At the MACE-MPA-0 (machine-learned potential) level, triclinic GaInSc₈N₁₀ (P1̄, #2) shows an E_f of -1.5 eV/atom.
At the LDA level, Sb2AsPF (C2/m) shows an E_f of -0.5 eV/atom.